cubic LaScNi4 in F-43m, No. 216
functional: r2SCAN
real part of the dielectric constant at a wavelength of 633 nm: -5.5
dielectric loss factor ε″ at 633 nm wavelength: 32